ScAl2N3 (space group Cm, monoclinic), C_{N} (site 2 of 6), 8.33% C doping by r2SCAN → cell parameter a 11.72 Å, cell length b 3.268 Å, cell parameter along the c axis 7.595 Å, avg. dopant–NN distance (4 neighbors) 2.040 Å, atomic volume change ΔΩ/Ω0 1.327 %